Computed values

crystal, symmetry, functional, remark, result
ZnRh2O4(111)/hexagonal MoTe2(0001) interface, -, r²SCAN+rVV10, -, work of separation per unit area 1.02 J m-2; shortest distance across the interface 2.55 Å; interfacial dipole shift -0.0292 eV
MoO3(100)/cubic LaAlO3(110), -, r²SCAN+rVV10 with HSE06 band edges, -, valence band offset Ev(film) − Ev(substrate) -1.74 eV; conduction band offset Ec(film) − Ec(substrate) -3.41 eV
N3NiTa2, P6_3/mcm, r²SCAN, -, volumetric mass density 12.67 g/cm3; formation energy with respect to competing phases 206 meV atom⁻¹; cohesive energy per atom 6.69 eV/atom; density of states at the Fermi level 0.10 per eV per atom
AlTaV2, Fm-3m, r²SCAN, -, calculated bandgap 0.80 eV
P-6m2 MoP(10-11) on C2/m HgCdO2(11-1), -, r²SCAN+rVV10, this method failed a lab check: work of separation, work of separation per unit area 2.19 J m-2
LiF(100)/InGaN2(100) [wurtzite (11-20)], -, r²SCAN+rVV10 with HSE06 band edges, -, valence band offset Ev(film) − Ev(substrate) -4.06 eV; conduction band offset Ec(film) − Ec(substrate) 6.19 eV
BaTe(100)/MgIn2S4(100), -, r²SCAN+rVV10 with HSE06 band edges, -, valence band offset Ev(film) − Ev(substrate) 1.84 eV; conduction band offset Ec(film) − Ec(substrate) 1.16 eV
Mo/InGaAs2(001) Schottky contact, -, r²SCAN, -, interface energy per unit area 1.26 J m-2